Computed values

- In8SnPb (C2/m): GGA-PBEsol volume per atom 26.2 Å^3/atom
- In₂Al₂N₃As (Pm), (001) in-plane biaxial strain of -2%: r²SCAN+SOC volume per atom 14.9 Å^3/atom
- ZrV₄W (F4̄3m), at a pressure of 6 GPa: r²SCAN+rVV10 volume per atom 14.6 Å^3/atom
- Y2CoGe (Amm2): GGA-PBEsol volume per atom 20.6 Å^3/atom